clean Ru(0001) surface, reaction [C6H6N]* + AlMe3 → Me* + [C6H6N]AlMe2* (AlMe3 = trimethylaluminium) at a full inhibitor layer of aniline (bound by aniline → C6H6N* + ½ H2; 1.9 per nm²), 1.57 nm² of surface per supercell by r2SCAN+rVV10 (remark: not checked against measurements; a higher saddle may lie on the way; from a constrained structure, not a true saddle) -> apparent barrier (transition state vs. separated reactants) -1.17 eV, ΔE‡ (from the adsorbed state) 0.40 eV
Gd-substituted wurtzite AlN (16.7% cation-site substitution), unstressed, one Al40Gd8N48 SQS, +P to −P along the lowest unconstrained path located, 48 f.u. switched by r2SCAN+rVV10 (remark: not checked against measurements) -> energy barrier for polarization reversal 64.0 meV per formula unit
amorphous HfO2 with 6.7 OH per nm², tetrakis(dimethylamido)hafnium adsorbed on a full inhibitor layer of iodoethane (bound by EtI → C2H5* + I*; 1.7 per nm²), less one molecule per cell,, 1.19 nm² cell by rev-vdW-DF2//r2SCAN+rVV10 (remark: not checked against measurements; includes a rearrangement of the surface; one patch of a glass that a learned potential made) -> molecular adsorption energy (negative if bound) -1.14 eV
Cu (Fm-3m), cleavage through a sheet of Fe on Cu sites in the (111) plane, 4.52 Fe per nm² or 1 per 4 primitive cells of the plane, neutral cell, cut between atomic planes 2.06 Å apart, with Fe on the relaxed surface after cleaving by r2SCAN -> partial charge on iron from Bader analysis 0.37 e, nearest Fe–Cu separation 2.527 Å, vertical position of Fe with respect to the outermost host atom (positive outward) 0.03 Å, μ(Fe) 3.03 Bohr magnetons
reaction 2/11 Ir(s) + Zn(C2H5)2(g) → 1/11 Ir2Zn11(s) + 3/2 C(s) + 5/2 CH4(g) by r2SCAN+rVV10//rev-vdW-DF2 (remark: this method missed its lab check, putting depositions too far uphill) -> electronic contribution to the reaction energy -2.74 eV, Gibbs free energy change at 200 °C for gaseous reactants and products each at 1 bar -3.51 eV, Gibbs free energy change at 300 °C for gaseous reactants and products each at 1 bar -3.65 eV, Gibbs free energy change at 400 °C for gaseous reactants and products each at 1 bar -3.79 eV
HfO2/GaAs(110) stack, O atom (bonded to 1 Ga at 1.82 Å and 1 Hf at 1.89 Å with an angle of 149°; at the interface) in a stack by r2SCAN ΔSCF on HSE06 geometries (remark: atoms' shifts narrowly missed their lab check; one small model of the interface) -> O 1s binding energy shift relative to the average inside the amorphous HfO2 -1.40 eV
otherwise hydrogen-covered silicon (110) face, band of the bend of SiH bonded to three Si (mixed with the rock of BH2 bonded to Si; 7 modes per cell) at the reacting site after the step BH3(g) → BH2* + H* (at two bonded surface atoms (bare Si and bare Si)), computational cell 1.3 nm² in area by PBEsol (remark: not checked against measurements; the product may have lower forms) -> absolute IR intensity A per cell (E-field perpendicular to the surface) 2.2 km/mol
reaction TiCpCl3* → TiCpCl2* + Cl* on Al-terminated Al3Ti(110) by rev-vdW-DF2 (remark: this method missed its lab check) -> energy barrier for the surface reaction from the adsorbed initial state 0.29 eV, TS energy vs. gas-phase reactant -0.63 eV
SiBrCl2(ads) → SiCl2(ads) + Br(ads) on TiSi(210) (Si termination, b < c < a setting) by rev-vdW-DF2 (remark: this method missed its lab check) -> energy barrier for the surface reaction from the adsorbed initial state 0.07 eV
h-BN-like bulk AlN (layers kept flat) with 41.7 cat.% Sc filling consecutive basal planes one at a time, unstrained Al28Sc20N48 supercell by HSE06 on r2SCAN+rVV10 geometries (remark: this method missed its lab check) -> calculated band gap (counting any defect levels) 3.1 eV
F-covered amorphous Al2O3 (7.2 F atoms/nm²), reaction Al(OCH3)2* + F* + Si(CH3)3(OCH3)(g) → Al(OCH3)3* + SiF(CH3)3(g) at a top Al atom (originally bonded to 2 O and 2 F), periodic surface cell, 1.11 nm² in area by RPBE//r2SCAN+rVV10 (remark: not checked against measurements; a state may be metastable; one patch of a glass that a learned potential made; the surface is metastable, as it has a lower form) -> reaction energy of ligand uptake 0.54 eV
polar Pca2₁ Hf0.25Zr0.75O2 containing Sc on 6.25% of cation sites together with compensating O-site vacancies on 1.56% of O sites, fully relaxed, single Zr23Hf7Sc2O63 SQS by LDA (remark: not checked against measurements) -> mean electronic dielectric constant 5.36
reaction Ir(Cp)* → Ir* + (Cp)* on Ir(211) by harmonic transition-state theory on RPBE//rev-vdW-DF2 (remark: no saddle, and the path may rise further) -> log10 of the rate constant of the forward reaction in s⁻¹ at 200 °C 6.3, log10 of the rate constant of the forward reaction in s⁻¹ at 300 °C 7.5, log10 of the rate constant of the forward reaction in s⁻¹ at 400 °C 8.3, 300 °C reverse rate constant per site at unit coverages, log10(k/s⁻¹) 8.4
the gas-phase dissociative ionization e⁻ + N2H → N2 + H⁺ + 2 e⁻, parent molecule: diazenyl radical by CCSD(T)//ωB97X-D3(BJ) (remark: not checked against measurements; the neutral has a lower form) -> 0 K thermochemical threshold energy 13.20 eV
Mo(110) surface reaction step MoOCl4(s) + AlH3(s) → AlH3Cl(s) + MoOCl3(s), with (s) denoting an adsorbed surface species by optB88-vdW//rev-vdW-DF2 (remark: the same calculation in rev-vdW-DF2 missed its lab check; the barrier may be far too high, as the path may not begin at the reactant's lowest pose; only an estimate, as no saddle converged) -> Ea relative to separately adsorbed reactants 0.71 eV
N,N'-dimethyl-2,4-pentanediimine (enamine) adsorbed on α-cristobalite SiO2(101) with 4.9 single silanols per nm², coverage 0.61 per nm², intact by RPBE-D3//r2SCAN+rVV10 (remark: the same calculation in r2SCAN+rVV10 missed its lab check; at best metastable, as a reacted form is lower in r2SCAN+rVV10) -> electronic adsorption energy ΔE_ads, exothermic negative -1.08 eV
InP (space group F-43m) doped with 3.1×10²⁰ cm⁻³ Se occupying 1.56% of the P sublattice, periodic dopant array, charge state q = 0, cell fixed to the undoped r2SCAN+rVV10 lattice, no SOC by LAK on r2SCAN geometries (remark: not checked against measurements) -> root-mean-square matrix element for electron scattering by dopants, multiplied by the cell volume, at wavevector transfer 0.93 Å⁻¹ and 0.88 eV from the band edge 100 eV Å³
h-BN (P63/mmc), Zr on B's site by r2SCAN+rVV10 (remark: the spin is unsure) -> unpaired electron number in the q = +1 state 0.0, unpaired electron number in the q = 0 state 1, unpaired electron number in the q = -1 state 2, local magnetic moment on the Zr atom in charge state 0, within its PAW sphere 0.44 Bohr magnetons, local magnetic moment on the Zr atom in charge state -1, within its PAW sphere 0.69 Bohr magnetons
amorphous InGaZnO4 of low density (5.24 g/cm³), O atom (bonded to 2 Ga and 1 Zn; 2.81 Å from the defect) at interstitial H (charge +1; as a hydroxyl; nearest metals In at 2.6 Å, Zn at 2.6 Å, Ga at 2.7 Å, In at 2.8 Å and Zn at 2.8 Å) by r2SCAN (remark: such values missed their lab check; a learned potential made the glass; the sign means little, as η is near 1) -> ¹⁷O quadrupolar coupling constant C_Q -3.91 MHz, EFG asymmetry parameter η 0.97
amorphous indium zinc oxide with an atomic In:Zn ratio of 2:1, In atom (bonded to 6 O at 2.11 to 2.26 Å), sample 2, generated by quenching, no defect introduced by r2SCAN with semicore states (remark: such values missed their lab check, which had only other elements; a learned potential made the glass) -> ¹¹⁵In nuclear quadrupole coupling constant (C_Q) 177 MHz
dissociation of adsorbed SiI3N(CH3)2 into adsorbed N(CH3)2 and SiI3 on the Si-terminated NbSi2(10-12) surface by r2SCAN+rVV10//rev-vdW-DF2 (remark: the same calculation in rev-vdW-DF2 missed its lab check; only an estimate, as no saddle converged; further bonds break past the saddle) -> energy barrier for the surface reaction from the adsorbed initial state 0.30 eV, TS energy vs. gas-phase reactant -0.73 eV
gas-phase reaction HN(CH3)2 + SiH(NH2)3 → H2 + Si(NH2)3(N(CH3)2), second reactant: a molecular model of a hydride on nitride; surface modeled: silicon nitride by ωB97M-V//ωB97X-D3(BJ) (remark: not checked against measurements) -> singlet TS enthalpy relative to isolated reactants (T = 298 K) 104.4 kJ mol⁻¹
(0001) face of SiC (4H polytype) in which every outermost silicon atom carries one hydrogen atom, reacted RuO4 (split into ORu (on C and Si) and 3 × OH (with H from the slab, on Si)), adsorbed at a surface density of 1.02 × 10¹⁴ per cm² by r2SCAN on r2SCAN+rVV10 geometries (remark: other products may be lower) -> vacuum level (VL) shift due to the adsorbate, referenced to the adsorbate-free surface 0.27 eV
a-Ta2O5 with an OH site density of 4.7 sites/nm², reaction O-H* + HfCl4 → O-HfCl3* + HCl at a full inhibitor layer of aniline (bound by aniline + OH* → C6H6N* + H2O; 3.9 per nm²), less one molecule per cell,, supercell area 1.27 nm², p_gas = 10 Pa by transition-state theory on optB88-vdW//r2SCAN+rVV10 (remark: not checked against measurements; one patch of a glass that a learned potential made; the slab has a lower form; with estimated vibrations) -> log10 of the net rate per site in s⁻¹ at 150 °C, for this reaction in the absence of competing ones 2.9, log10 of the net rate per site in s⁻¹ at 250 °C, for this reaction in the absence of competing ones 2.4, log10 of the net rate per site in s⁻¹ at 350 °C, for this reaction in the absence of competing ones 1.9